Simulation summary

NbIr [Pmma], Cu substituting for Nb (site 2 of 2), 1 in 12 by vdW-DF3-opt2 -> density of states within about 0.4 eV of the Fermi level 0.782 states/eV per atom